Computed values

Calculations on a full inhibitor layer of 1,2-ethanedithiol (bound by ethanedithiol → C2H5S2* + ½ H2) on clean (110) surface of tungsten (A = 1.48 nm², θ = 3.4 molecules nm⁻²) with r2SCAN+rVV10 (remark: a denser layer of further products may form) yield a work function of 2.53 eV.
With rev-vdW-DF2//r2SCAN+rVV10, we obtain for the reaction C3H4F3S* → C3H4F3* + S* at a full inhibitor layer of CF3C2H4SH (bound by CF3C2H4SH → C3H4SF3* + ½ H2; 5.7 per nm²) on clean (0001) surface of ruthenium (cell footprint 1.57 nm²) (remark: r2SCAN+rVV10 missed its lab check on layers' densities and losses; the products may lie far above their lowest places) a reaction energy (to the adsorbed products) of 0.36 eV.
With optB88-vdW//r2SCAN+rVV10, we obtain for the reaction Mo(CO)6 → Mo(CO)5* + CO* at a full inhibitor layer of 1,3-dimethylimidazol-2-ylidene (bound by IMe → C5H7N2* + ½ H2; 3.4 per nm²), less one molecule per cell, on clean (100)-oriented TiN surface (cell footprint 1.78 nm²) (remark: not checked against measurements; from a constrained structure, not a true saddle) a transition-state energy (relative to the separated reactants) of -0.23 eV, an activation barrier (from the adsorbed state) of 0.86 eV and a shift of the transition-state energy by the inhibitor (inhibited less uninhibited surface, each at its best site) of 0.59 eV.
Calculations on the reaction C3H9Si* + HNMe2 → C5H15NSi + H* (HNMe2 = dimethylamine) at a full inhibitor layer of (dimethylamino)trimethylsilane (bound by SiMe3(NMe2) + H* → SiC3H9* + C2H7N; 0.7 per nm²) on methylated amorphous SiO2 as a model for SiOCH, with 2.8 Si–CH3 nm⁻² and 1.4 OH nm⁻² (cell footprint 1.45 nm²) with ωB97M-V//r2SCAN+rVV10 (remark: r2SCAN+rVV10 missed its lab check on layers' densities and losses; one patch of a glass that a learned potential made; the slab may have a lower form) yield a reaction energy (from the separated reactants to the adsorbed products) of 0.28 eV, a reaction energy (from the separated reactants to the separated products) of 1.03 eV and a desorption energy of the gaseous product of 0.76 eV.